r2SCAN predicts that Cu5 Mg1 Zn2 in No. 71 has a R(450 nm) of 62 %, a R(550 nm) of 75 %, a R(633 nm) of 79 % and a R(650 nm) of 80 %.
r2SCAN+rVV10 gives Br6 Rb4 Sr1 in No. 167 a hull distance of 10 meV per atom, a cohesive energy of the solid of 3.39 eV/atom and a D_calc of 3.63 g/cm³.
r2SCAN gives Ca2 Ga1 Ir2 Sn3 in No. 8 a real part of the dielectric function at 633 nm of 0.02 and an ε″(633 nm) of 14.
r2SCAN gives Co3 Hf4 Ir1 in No. 166 a product of resistivity and electron mean free path along the least favourable axis of 20.3 ×10⁻¹⁶ Ω m² and a transport spin polarisation of 37 %.
r2SCAN+SOC predicts that C13H10FNO in P21 has a spin-splitting energy ΔE (VB) of 0.00 meV and a conduction-band spin splitting of 0.00 meV.
r2SCAN+rVV10 predicts that C3H6ClNO in No. 14 has a hydrostatic pressure coefficient of the energy gap of -43.1 meV/GPa, a calculated band-gap deformation potential dE_g/d ln V of 0.63 eV, a calculated volume deformation potential of the minimum direct band gap of 0.45 eV and a K of 14.6 GPa.
r2SCAN gives Ga2 Ni5 Si1 in No. 139 a Si 3p orbital occupancy per atom of 3.0 and a silicon 3p band centre (filled states only, Fermi level at zero) of -4.98 eV.
r2SCAN+rVV10 gives Ca2Al(OH)6I·2H2O in No. 1 a conduction-band effective mass 21° off the ac-plane normal of 0.41 m_0, an electron m* at 6° relative to the a axis of 0.45 m_0 and an electron effective mass at 2° from the normal to the ab plane of 0.61 m_0.
r2SCAN gives Rh6 Sc1 Si4 in No. 187 a B_0 of 225 GPa.
r2SCAN gives Ca4 Sn1 Zn3 in No. 166 a hyperbolic window width of 0.00 eV and an average interband ε₂ between 800 and 2500 nm of 15.
r2SCAN+rVV10 predicts that Cl7 Ga2 O1 Sb1 in No. 11 has an elastic modulus c46 of -1.9 GPa.
r2SCAN+rVV10 predicts that I1 P1 Yb2 in No. 166 has an Yb 5d orbital occupancy per atom of 1.7, an Yb 4f orbital occupancy per atom of 13.8, an ytterbium 4f band centre (filled states only, Fermi level at zero) of -0.20 eV, a P 3p orbital occupancy per atom of 3.9, a phosphorus 3p band centre (filled states only, Fermi level at zero) of -2.83 eV and an I 5p orbital occupancy per atom of 5.1.